Simulation summary

crystal	space group	functional	result	lab value
AlGaO3	R32	r2SCAN meta-GGA	directionally averaged linear thermal expansion coefficient αL at 1000 K 8.8 ppm/K; directionally averaged linear thermal expansion coefficient αL at 1300 K 9.0 ppm/K	-
MnZrP	Pnma	r2SCAN meta-GGA	directionally averaged linear thermal expansion coefficient αL at 100 K 5.2 ppm/K; directionally averaged linear thermal expansion coefficient αL at 200 K 9.3 ppm/K; directionally averaged linear thermal expansion coefficient αL at 300 K 10.8 ppm/K; directionally averaged linear thermal expansion coefficient αL at 400 K 11.4 ppm/K; directionally averaged linear thermal expansion coefficient αL at 500 K 11.8 ppm/K; directionally averaged linear thermal expansion coefficient αL at 700 K 12.3 ppm/K	-
Nb2C	P-3m1	r2SCAN meta-GGA	directionally averaged linear thermal expansion coefficient αL at 100 K 2.1 ppm/K; directionally averaged linear thermal expansion coefficient αL at 200 K 3.8 ppm/K; directionally averaged linear thermal expansion coefficient αL at 300 K 4.6 ppm/K; directionally averaged linear thermal expansion coefficient αL at 400 K 5.0 ppm/K; directionally averaged linear thermal expansion coefficient αL at 500 K 5.3 ppm/K; directionally averaged linear thermal expansion coefficient αL at 700 K 5.5 ppm/K	Nb2C (phase not stated): linear thermal expansion coefficient 8.7 10⁻⁶/K
hexagonal TaSi2	-	r2SCAN meta-GGA	directionally averaged linear thermal expansion coefficient αL at 1000 K 8.2 ppm/K; directionally averaged linear thermal expansion coefficient αL at 1300 K 8.2 ppm/K	-
Sc2Se2S	C2/m	r2SCAN meta-GGA	directionally averaged linear thermal expansion coefficient αL at 100 K 7.8 ppm/K; directionally averaged linear thermal expansion coefficient αL at 200 K 11.4 ppm/K; directionally averaged linear thermal expansion coefficient αL at 300 K 12.3 ppm/K; directionally averaged linear thermal expansion coefficient αL at 400 K 12.7 ppm/K; directionally averaged linear thermal expansion coefficient αL at 500 K 12.9 ppm/K; directionally averaged linear thermal expansion coefficient αL at 700 K 13.1 ppm/K	-
NbTi7N8	Fm-3m	r2SCAN meta-GGA	directionally averaged linear thermal expansion coefficient αL at 100 K 2.9 ppm/K; directionally averaged linear thermal expansion coefficient αL at 200 K 6.0 ppm/K; directionally averaged linear thermal expansion coefficient αL at 300 K 7.6 ppm/K; directionally averaged linear thermal expansion coefficient αL at 400 K 8.5 ppm/K; directionally averaged linear thermal expansion coefficient αL at 500 K 9.0 ppm/K; directionally averaged linear thermal expansion coefficient αL at 700 K 9.4 ppm/K	-
Zn3MgO4	Pmn21	r2SCAN meta-GGA	directionally averaged linear thermal expansion coefficient αL at 200 K 2.5 ppm/K; directionally averaged linear thermal expansion coefficient αL at 300 K 4.4 ppm/K; directionally averaged linear thermal expansion coefficient αL at 400 K 5.3 ppm/K; directionally averaged linear thermal expansion coefficient αL at 500 K 5.8 ppm/K; directionally averaged linear thermal expansion coefficient αL at 700 K 6.3 ppm/K; directionally averaged linear thermal expansion coefficient αL at 1000 K 6.6 ppm/K	-
C54 TiSi2	-	r2SCAN meta-GGA	directionally averaged linear thermal expansion coefficient αL at 100 K 3.5 ppm/K; directionally averaged linear thermal expansion coefficient αL at 200 K 8.0 ppm/K; directionally averaged linear thermal expansion coefficient αL at 300 K 9.6 ppm/K; directionally averaged linear thermal expansion coefficient αL at 400 K 10.2 ppm/K; directionally averaged linear thermal expansion coefficient αL at 500 K 10.6 ppm/K; directionally averaged linear thermal expansion coefficient αL at 700 K 10.9 ppm/K	linear thermal expansion coefficient 10.5 10⁻⁶/K (mean coefficient)
L12 FePt3	Pm-3m	r2SCAN meta-GGA	directionally averaged linear thermal expansion coefficient αL at 1000 K 10.4 ppm/K; directionally averaged linear thermal expansion coefficient αL at 1300 K 10.5 ppm/K	-
Nb6Mg3O11	P-3m1	r2SCAN meta-GGA	directionally averaged linear thermal expansion coefficient αL at 1000 K 7.1 ppm/K; directionally averaged linear thermal expansion coefficient αL at 1300 K 7.2 ppm/K	-
MgB9N	R-3m	r2SCAN meta-GGA	directionally averaged linear thermal expansion coefficient αL at 1000 K 8.0 ppm/K; directionally averaged linear thermal expansion coefficient αL at 1300 K 8.3 ppm/K	-
Ta2Si	I4/mcm	r2SCAN meta-GGA	directionally averaged linear thermal expansion coefficient αL at 1000 K 6.2 ppm/K; directionally averaged linear thermal expansion coefficient αL at 1300 K 6.2 ppm/K	-
Ti2GeSi3	C2221	r2SCAN meta-GGA	directionally averaged linear thermal expansion coefficient αL at 1000 K 11.8 ppm/K; directionally averaged linear thermal expansion coefficient αL at 1300 K 12.0 ppm/K	-
Zn7MgO8	P3m1	r2SCAN meta-GGA	directionally averaged linear thermal expansion coefficient αL at 1300 K 6.3 ppm/K	-
antifluorite SnMg2	-	r2SCAN meta-GGA	directionally averaged linear thermal expansion coefficient αL at 1000 K 16.7 ppm/K	-
Cd3HgTe4	P-43m	r²SCAN+rVV10	directionally averaged linear thermal expansion coefficient αL at 100 K 2.0 ppm/K; directionally averaged linear thermal expansion coefficient αL at 200 K 3.8 ppm/K; directionally averaged linear thermal expansion coefficient αL at 300 K 4.2 ppm/K; directionally averaged linear thermal expansion coefficient αL at 400 K 4.4 ppm/K; directionally averaged linear thermal expansion coefficient αL at 500 K 4.4 ppm/K; directionally averaged linear thermal expansion coefficient αL at 700 K 4.5 ppm/K	-